Simulation summary

| Compound | System | Functional | Remark | Shortest O_ads–Ti_surf bond distance [Å] | Largest adsorption-induced change in O-O bond length [Å] |
|---|---|---|---|---|---|
| O3 adsorbed on TiN(111), with a full layer of O in the places of the next N | coverage 1.08 per nm², intact | r²SCAN+rVV10 | an idealized termination; at best metastable, as a reacted form is lower in r2SCAN+rVV10; a bond of the surface opens | 1.88 | 0.193 |